DFT results

MgGa2GeN4 (space group R-3) / r2SCAN meta-GGA / magnetic moment 0.00 μB/atom
HoTaB4 (space group P6/mmm) / r2SCAN meta-GGA / resistivity at 300 K 8.0 μΩ cm
Co5CdIn10 (space group Pm) / r2SCAN meta-GGA (remark: the magnetic order is undecided) / largest atomic moment 1.56 μB / magnetisation 0.18 T / size of the spin polarisation at Fermi level 57 % / lead of parallel spins over the best other order 3 meV per magnetic atom
TiNb3O6 (space group P6322) / r2SCAN meta-GGA (remark: the magnetic order is undecided) / largest atomic moment 0.73 μB / magnetisation 0.10 T / lead of parallel spins over the best other order 1 meV per magnetic atom